First-principles data

When monoclinic silver dimolybdate (P21/c, no. 14) is calculated with the study of doping limits (r²SCAN, against HSE06's band edges), the E_C − E_F at the n-type doping limit is 1.22 eV and the p-type doping limit relative to the valence band maximum is 0.79 eV. We ran the study of doping limits (r²SCAN, against HSE06's band edges) on ZnIn2SnP4 (I-42m, no. 121) and found that its E_C − E_F at the n-type doping limit is 0.19 eV, its p-type doping limit relative to the valence band maximum is 0.38 eV and its lower of the n-type and p-type doping limits is 0.19 eV. We ran the study of doping limits (r²SCAN, against HSE06's band edges) on Al2SbP (P-4m2, no. 115) and found that its E_C − E_F at the n-type doping limit is -0.83 eV and its p-type doping limit relative to the valence band maximum is -0.61 eV. When Mg3ZnTe4 (I-42m) is calculated with the study of doping limits (r²SCAN+rVV10, against HSE06's band edges), the E_C − E_F at the n-type doping limit is 0.43 eV. When ZnPo (zinc polonide) (F-43m, no. 216) is calculated with the study of doping limits (r²SCAN+rVV10, against HSE06's band edges), the E_C − E_F at the n-type doping limit is -0.56 eV and the p-type doping limit relative to the valence band maximum is -0.47 eV. When HgMoO4 (mercury(II) molybdate) (C2/c, no. 15) is calculated with the study of doping limits (r²SCAN, against HSE06's band edges), the E_C − E_F at the n-type doping limit is 0.64 eV and the p-type doping limit relative to the valence band maximum is 0.95 eV. When PbSb2Te4 (R-3m, no. 166) is calculated with the study of doping limits (r²SCAN+rVV10, against HSE06's band edges), the E_C − E_F at the n-type doping limit is 0.38 eV and the p-type doping limit relative to the valence band maximum is -0.08 eV. We ran the study of doping limits (r²SCAN+rVV10, against HSE06's band edges) on Ag2InGaTe2Se2 (C2, no. 5) and found that its E_C − E_F at the n-type doping limit is 0.262 eV and its p-type doping limit relative to the valence band maximum is 0.10 eV. When Mg3In2Se6 (R3) is calculated with the study of doping limits (r²SCAN+rVV10, against HSE06's band edges), the E_C − E_F at the n-type doping limit is 0.08 eV, the p-type doping limit relative to the valence band maximum is 0.97 eV and the max(n-type doping limit below CBM, p-type doping limit above VBM) is 0.97 eV. When CdSeO3 (cadmium selenite) (Pnma, no. 62) is calculated with the study of doping limits (r²SCAN+rVV10, against HSE06's band edges), the E_C − E_F at the n-type doping limit is 1.31 eV and the p-type doping limit relative to the valence band maximum is 0.77 eV. We ran the study of doping limits (r²SCAN+rVV10, against HSE06's band edges) on Ca2SeS (R-3m, no. 166) and found that its E_C − E_F at the n-type doping limit is -1.35 eV, its p-type doping limit relative to the valence band maximum is -0.53 eV and its lower of the n-type and p-type doping limits is -1.35 eV. We ran the study of doping limits (r²SCAN, against HSE06's band edges) on WO3 (P21/c) and found that its E_C − E_F at the n-type doping limit is -0.84 eV and its p-type doping limit relative to the valence band maximum is 1.55 eV. When pyrite-type cadmium peroxide is calculated with the study of doping limits (r²SCAN, against HSE06's band edges), the E_C − E_F at the n-type doping limit is 1.25 eV and the p-type doping limit relative to the valence band maximum is -0.80 eV. We ran the study of doping limits (r²SCAN, against HSE06's band edges) on SrLaInO4 (Pca21, no. 29) and found that its E_C − E_F at the n-type doping limit is 1.50 eV and its p-type doping limit relative to the valence band maximum is 1.56 eV. We ran the study of doping limits (r²SCAN+rVV10, against HSE06's band edges) on Na3OBr (trisodium oxybromide) (Pm-3m, no. 221) and found that its E_C − E_F at the n-type doping limit is -0.77 eV and its p-type doping limit relative to the valence band maximum is 0.15 eV. We ran the study of doping limits (r²SCAN, against HSE06's band edges) on Cu5SiO4 (P21/c) and found that its E_C − E_F at the n-type doping limit is 0.05 eV and its p-type doping limit relative to the valence band maximum is -0.16 eV. When SrCaGe (Pnma, no. 62) is calculated with the study of doping limits (r²SCAN, against HSE06's band edges), the E_C − E_F at the n-type doping limit is -0.63 eV, the p-type doping limit relative to the valence band maximum is -0.44 eV and the lower of the n-type and p-type doping limits is -0.63 eV. When Mg2SnGeN4 (Pmn21, no. 31) is calculated with the study of doping limits (r²SCAN+rVV10, against HSE06's band edges), the E_C − E_F at the n-type doping limit is -0.07 eV and the p-type doping limit relative to the valence band maximum is 1.17 eV. When Pb2GeTeSe2 (P3m1, no. 156) is calculated with the study of doping limits (r²SCAN+rVV10, against HSE06's band edges), the E_C − E_F at the n-type doping limit is 0.38 eV and the p-type doping limit relative to the valence band maximum is -0.04 eV. We ran the study of doping limits (r²SCAN+rVV10, against HSE06's band edges) on Bi4SnTe7 (P-3m1, no. 164) and found that its E_C − E_F at the n-type doping limit is 0.23 eV and its p-type doping limit relative to the valence band maximum is 0.13 eV. We ran the study of doping limits (r²SCAN+rVV10, against HSE06's band edges) on La2ICl5 (Pm, no. 6) and found that its E_C − E_F at the n-type doping limit is -0.24 eV and its p-type doping limit relative to the valence band maximum is 1.09 eV. When Ba2BiInSe5 (Cmc21, no. 36) is calculated with the study of doping limits (r²SCAN, against HSE06's band edges), the E_C − E_F at the n-type doping limit is 0.09 eV. We ran the study of doping limits (r²SCAN+rVV10, against HSE06's band edges) on Ge2As2Se5 (P-3m1) and found that its E_C − E_F at the n-type doping limit is 1.14 eV and its p-type doping limit relative to the valence band maximum is 0.20 eV. When SnGe7Te8 (R3m, no. 160) is calculated with the study of doping limits (r²SCAN+rVV10, against HSE06's band edges), the E_C − E_F at the n-type doping limit is 0.69 eV and the p-type doping limit relative to the valence band maximum is -0.62 eV.